According to r²SCAN, Al7Pd4Sr3 (C2/m) has a bandwidth of hyperbolic dispersion of 0.00 eV and a mean interband ε″ (800–2500 nm) of 39.

At the r²SCAN level, Cu11Sb3 (Amm2) shows a bandwidth of hyperbolic dispersion of 0.00 eV and a mean interband ε″ (800–2500 nm) of 47.